DFT results

Formula  Space group  Functional  Theoretical lowest direct bandgap [eV]
triclinic Cd2Zn4Se3S3  P1, #1  r2SCAN  1.754
monoclinic ordered In0.25Al0.75P0.5Sb0.25As0.25  Cm, #8  MN12-SX  1.375